| crystal | system | functional | remark | result |
|---|---|---|---|---|
| amorphous SiO2 surface with an OH density of 4.1 nm⁻² | reaction O-H* + Si3H8 → O-SiH(SiH3)2* + H2, 1.45 nm² slab cell, gas phase at 10 Pa | transition-state theory on optB88-vdW//r2SCAN+rVV10 | r2SCAN+rVV10 missed its lab check on sticking probabilities; one patch of a glass that a learned potential made; the slab has a lower form | log10 of the net turnover frequency in s⁻¹ at 150 °C, neglecting competing reactions -9.5; log10 of the net turnover frequency in s⁻¹ at 250 °C, neglecting competing reactions -7.9; log10 of the net turnover frequency in s⁻¹ at 350 °C, neglecting competing reactions -6.8; log10 of the net turnover frequency in s⁻¹ at 450 °C, neglecting competing reactions -6.0 |
| amorphous Si3N4 surface with 4.3 NH2 nm⁻² and 4.3 NH nm⁻² | reaction [C5H7O2]* + HfCp2Me2 → Me* + [C5H7O2]Hf(C5H5)2Me (HfCp2Me2 = bis(cyclopentadienyl)dimethylhafnium) at a full inhibitor layer of acetylacetone (enol) (bound by Hacac + NH2* → C5H7O2* + NH3; 3.4 per nm²), 1.16 nm² slab cell, gas phase at 10 Pa | transition-state theory on r2SCAN+rVV10 | not checked against measurements; from a constrained structure, not a true saddle; its edge-sharing tetrahedra may be unusually reactive; one patch of a glass that a learned potential made; the final products' energy is unknown; the slab has a lower form; with estimated vibrations | log10 of the net turnover frequency in s⁻¹ at 150 °C, neglecting competing reactions -55.9; log10 of the net turnover frequency in s⁻¹ at 250 °C, neglecting competing reactions -45.8; log10 of the net turnover frequency in s⁻¹ at 350 °C, neglecting competing reactions -38.9 |
| amorphous Ta2O5 surface with an OH density of 4.7 nm⁻² | reaction OH* + AcOH → OAc* + H2O (AcOH = acetic acid), 1.27 nm² slab cell, gas phase at 10 Pa | transition-state theory on HSE06-D3(BJ)//r2SCAN+rVV10 | r2SCAN+rVV10 missed its lab check on sticking probabilities; an approximate top, which may be no true saddle; an upper limit; one patch of a glass that a learned potential made; the slab has a lower form; with estimated vibrations | log10 of the net turnover frequency in s⁻¹ at 150 °C, neglecting competing reactions 2.9; log10 of the net turnover frequency in s⁻¹ at 250 °C, neglecting competing reactions 4.4; log10 of the net turnover frequency in s⁻¹ at 350 °C, neglecting competing reactions 4.4; log10 of the net turnover frequency in s⁻¹ at 450 °C, neglecting competing reactions 4.3 |
| amorphous HfO2 surface with an OH density of 6.7 nm⁻² | reaction [C6H5S]* + HfCl4 → Cl* + [C6H5S]HfCl3 at a full inhibitor layer of benzenethiol (bound by PhSH + OH* → C6H5S* + H2O; 4.2 per nm²), 1.19 nm² slab cell, gas phase at 10 Pa | transition-state theory on HSE06-D3(BJ)//r2SCAN+rVV10 | not checked against measurements; in the adsorbed product the ligand only bridges to the surface; one patch of a glass that a learned potential made; other bonds change too; with estimated vibrations | log10 of the net turnover frequency in s⁻¹ at 150 °C, neglecting competing reactions -0.8; log10 of the net turnover frequency in s⁻¹ at 250 °C, neglecting competing reactions -0.9; log10 of the net turnover frequency in s⁻¹ at 350 °C, neglecting competing reactions -1.0 |
| amorphous-like RuO2 layer on Ru(0001) with 3.8 surface OH per nm² (modelling Ru's native oxide) | reaction Ru(EtCp)2 → C14H17Ru* + H* (by C-H scission; Ru(EtCp)2 = bis(ethylcyclopentadienyl)ruthenium) at a full inhibitor layer of (dimethylamino)trimethylsilane (bound by SiMe3(NMe2) + H* → SiC3H9* + C2H7N; 2.5 per nm²), 1.57 nm² slab cell, gas phase at 10 Pa | transition-state theory on r2SCAN+rVV10 | not checked against measurements; a product has no bond to the surface, and might desorb; from a constrained structure, not a true saddle; one patch of a glass that a learned potential made; the product can fall back, so it assumes a further step that takes 1 s; with estimated vibrations | log10 of the net turnover frequency in s⁻¹ at 150 °C, neglecting competing reactions -30.9; log10 of the net turnover frequency in s⁻¹ at 250 °C, neglecting competing reactions -27.9; log10 of the net turnover frequency in s⁻¹ at 350 °C, neglecting competing reactions -25.9 |
| clean (100)-oriented TiN surface | reaction Ru(dmbd)(CO)3 → Ru(dmbd)(CO)2* + CO* (Ru(dmbd)(CO)3 = tricarbonyl(2,3-dimethylbutadiene)ruthenium) at a full inhibitor layer of acetylacetone (enol) (bound by Hacac → C5H7O2* + ½ H2; 3.4 per nm²), less one molecule per cell,, 1.78 nm² slab cell, gas phase at 10 Pa | transition-state theory on optB88-vdW//r2SCAN+rVV10 | not checked against measurements; its electronic state is in doubt; the product can fall back, so it assumes a further step that takes 1 s; with estimated vibrations | log10 of the net turnover frequency in s⁻¹ at 150 °C, neglecting competing reactions -11.9; log10 of the net turnover frequency in s⁻¹ at 250 °C, neglecting competing reactions -12.7; log10 of the net turnover frequency in s⁻¹ at 350 °C, neglecting competing reactions -13.3 |
| Ru(0001) (clean surface) | reaction [C4H7O2]* + HfCp(NMe2)3 → NMe2* + [C4H7O2]Hf(C5H5)(NMe2)2* (HfCp(NMe2)3 = (cyclopentadienyl)tris(dimethylamido)hafnium) at a full inhibitor layer of butanoic acid (bound by nPrCOOH → C4H7O2* + ½ H2; 6.3 per nm²), less one molecule per cell,, 1.57 nm² slab cell, gas phase at 10 Pa | transition-state theory on r2SCAN+rVV10 | not checked against measurements; a structure isn't fully relaxed; a surface atom is drawn up, over an unknown barrier; from a constrained structure, not a true saddle; the final products' energy is unknown; with estimated vibrations | log10 of the net turnover frequency in s⁻¹ at 150 °C, neglecting competing reactions -78.5; log10 of the net turnover frequency in s⁻¹ at 250 °C, neglecting competing reactions -64.8; log10 of the net turnover frequency in s⁻¹ at 350 °C, neglecting competing reactions -55.5 |
| amorphous TiO2 with 4.1 OH per nm² | reaction MoCl5 → MoCl4* + Cl* at a full inhibitor layer of (dimethylamino)trimethylsilane (bound by SiMe3(NMe2) + H* → SiC3H9* + C2H7N; 3.4 per nm²), 1.46 nm² cell, gas at 10 Pa | transition-state theory on rev-vdW-DF2//r2SCAN+rVV10 | not checked against measurements; from a constrained structure, not a true saddle; one patch of a glass that a learned potential made; the product can fall back, so it assumes a further step that takes 1 s; the top may be a constrained point on the way into the layer; with estimated vibrations | log10 of the net turnover frequency in s⁻¹ at 250 °C, neglecting competing reactions -11.3; log10 of the net turnover frequency in s⁻¹ at 400 °C, neglecting competing reactions -11.9; log10 of the net turnover frequency in s⁻¹ at 550 °C, neglecting competing reactions -12.3 |
| W(110) (clean surface) | reaction Mo(C6H6)2 → C12H11Mo* + H* (by C-H scission) at a full inhibitor layer of bis(dimethylamino)dimethylsilane (bound by SiMe2(NMe2)2 → SiC4H12N* + C2H6N*; 1.3 per nm²), less one molecule per cell,, 1.48 nm² slab cell, gas phase at 10 Pa | transition-state theory on rev-vdW-DF2//r2SCAN+rVV10 | not checked against measurements; a structure isn't fully relaxed; assumes that the H is carried off; with estimated vibrations | log10 of the net turnover frequency in s⁻¹ at 150 °C, neglecting competing reactions 4.2; log10 of the net turnover frequency in s⁻¹ at 250 °C, neglecting competing reactions 4.2; log10 of the net turnover frequency in s⁻¹ at 350 °C, neglecting competing reactions 4.1 |
| Cu2O(100) with 5.6 bridging OH per nm² (a model of copper's native oxide) | reaction O-H* + RuO4 → O* and (RuO4·H)*, 1.43 nm² cell, gas at 10 Pa | transition-state theory on rev-vdW-DF2//r2SCAN+rVV10 | this method missed its lab check on sticking probabilities; an electron probably moves on adsorption; its electronic state is in doubt; the product can fall back, so it assumes a further step that takes 1 s | log10 of the net turnover frequency in s⁻¹ at 150 °C, neglecting competing reactions -8.5; log10 of the net turnover frequency in s⁻¹ at 250 °C, neglecting competing reactions -7.1; log10 of the net turnover frequency in s⁻¹ at 350 °C, neglecting competing reactions -6.6; log10 of the net turnover frequency in s⁻¹ at 450 °C, neglecting competing reactions -7.3 |
| Mo(110) (clean surface) | reaction Ru(tmm)(CO)3 → C7H5O3Ru* + H* (by C-H scission; Ru(tmm)(CO)3 = tricarbonyl(trimethylenemethane)ruthenium) at a full inhibitor layer of ethanol (bound by EtOH → C2H5O* + ½ H2; 5.9 per nm²), less one molecule per cell,, 1.54 nm² slab cell, gas phase at 10 Pa | transition-state theory on rev-vdW-DF2//r2SCAN+rVV10 | not checked against measurements; a lower path may exist; assumes that the H is carried off; from a constrained structure, not a true saddle; the inhibitors move aside, over an unknown barrier; the reference layer relaxed to a lower form; the top may be a constrained point on the way into the layer; with estimated vibrations | log10 of the net turnover frequency in s⁻¹ at 150 °C, neglecting competing reactions -10.5; log10 of the net turnover frequency in s⁻¹ at 250 °C, neglecting competing reactions -8.8; log10 of the net turnover frequency in s⁻¹ at 350 °C, neglecting competing reactions -7.7 |
| Cu(111) (clean surface) | reaction Ru(tmm)(CO)3 → Ru(CO)3* + tmm* (Ru(tmm)(CO)3 = tricarbonyl(trimethylenemethane)ruthenium) at a full inhibitor layer of hexanethiol (bound by HexSH → C6H13S* + ½ H2; 6.1 per nm²), 1.48 nm² slab cell, gas phase at 10 Pa | transition-state theory on r2SCAN+rVV10 | not checked against measurements; from a constrained structure, not a true saddle; the final products' energy is unknown; the inhibitors move aside, over an unknown barrier; with estimated vibrations | log10 of the net turnover frequency in s⁻¹ at 150 °C, neglecting competing reactions -90.8; log10 of the net turnover frequency in s⁻¹ at 250 °C, neglecting competing reactions -73.5; log10 of the net turnover frequency in s⁻¹ at 350 °C, neglecting competing reactions -61.7 |
| clean (110)-oriented NiAl surface | reaction MoO2Cl2 → MoO2Cl* + Cl*, 0.92 nm² slab cell, gas phase at 10 Pa | transition-state theory on optB88-vdW//r2SCAN+rVV10 | r2SCAN+rVV10 missed its lab check on sticking probabilities; a higher saddle may lie on the way; a structure isn't fully relaxed; the product can fall back, so it assumes a further step that takes 1 s | log10 of the net turnover frequency in s⁻¹ at 150 °C, neglecting competing reactions -0.9; log10 of the net turnover frequency in s⁻¹ at 250 °C, neglecting competing reactions -0.6; log10 of the net turnover frequency in s⁻¹ at 350 °C, neglecting competing reactions -0.4; log10 of the net turnover frequency in s⁻¹ at 450 °C, neglecting competing reactions -0.3 |
| amorphous Al2O3 surface with an OH density of 7.2 nm⁻² | reaction O-H* + MoCl5 → O-MoCl4* + HCl at a full inhibitor layer of 1-octanethiol (bound by OctSH + OH* → C8H17S* + H2O; 4.5 per nm²), 1.11 nm² slab cell, gas phase at 10 Pa | transition-state theory on HSE06-D3(BJ)//r2SCAN+rVV10 | not checked against measurements; a higher saddle may lie on the way; from a constrained structure, not a true saddle; its electronic state is in doubt; one patch of a glass that a learned potential made; the separated products may be too high; the slab has a lower form; with estimated vibrations | log10 of the net turnover frequency in s⁻¹ at 250 °C, neglecting competing reactions -19.8; log10 of the net turnover frequency in s⁻¹ at 400 °C, neglecting competing reactions -15.9; log10 of the net turnover frequency in s⁻¹ at 550 °C, neglecting competing reactions -13.4 |
| bare Co(0001) | reaction MoCl5 → MoCl5* (between the inhibitors) at a full inhibitor layer of acetylacetone (enol) (bound by Hacac → C5H7O2* + ½ H2; 2.7 per nm²), 1.47 nm² cell, gas at 10 Pa | transition-state theory on r2SCAN+rVV10 | not checked against measurements; each molecule is taken to wait as the bound ion; from a constrained structure, not a true saddle; other bonds change too; the adsorbed precursor is ionized, so this holds only at about one per cell; the inhibitors move aside, over an unknown barrier; the product can fall back, so it assumes a further step that takes 1 s; the top may be a constrained point on the way into the layer; with estimated vibrations | log10 of the net turnover frequency in s⁻¹ at 250 °C, neglecting competing reactions -3.8; log10 of the net turnover frequency in s⁻¹ at 400 °C, neglecting competing reactions -2.7; log10 of the net turnover frequency in s⁻¹ at 550 °C, neglecting competing reactions -3.3 |
| 4H-SiC(0001), with one OH on each top Si atom | reaction O-H* + MoCl5 → O-MoCl4* + HCl, 0.98 nm² cell, gas at 10 Pa | transition-state theory on rev-vdW-DF2//r2SCAN+rVV10 | this method missed its lab check on sticking probabilities; a higher saddle may lie on the way; on the hexagonally stacked one of this polytype's two terraces | log10 of the net turnover frequency in s⁻¹ at 150 °C, neglecting competing reactions -5.9; log10 of the net turnover frequency in s⁻¹ at 250 °C, neglecting competing reactions -5.3; log10 of the net turnover frequency in s⁻¹ at 350 °C, neglecting competing reactions -4.8; log10 of the net turnover frequency in s⁻¹ at 450 °C, neglecting competing reactions -4.4 |
| native oxide of tungsten, modeled as amorphous WO3 with 4.1 OH per nm² | reaction Hf(NMe2)4 → HfC8H24N4(H2)* (in which the surface's O-H bond parts, with what it took from the surface in brackets; Hf(NMe2)4 = tetrakis(dimethylamido)hafnium) at a full inhibitor layer of trimethoxy(propyl)silane (bound by Si(nPr)(OMe)3 + H* → SiC5H13O2* + CH4O; 2.0 per nm²), less one molecule per cell,, 1.46 nm² slab cell, gas phase at 10 Pa | transition-state theory on optB88-vdW//r2SCAN+rVV10 | not checked against measurements; from a constrained structure, not a true saddle; one patch of a glass that a learned potential made; the final products' energy is unknown; with estimated vibrations | log10 of the net turnover frequency in s⁻¹ at 150 °C, neglecting competing reactions -40.2; log10 of the net turnover frequency in s⁻¹ at 250 °C, neglecting competing reactions -33.1; log10 of the net turnover frequency in s⁻¹ at 350 °C, neglecting competing reactions -28.6 |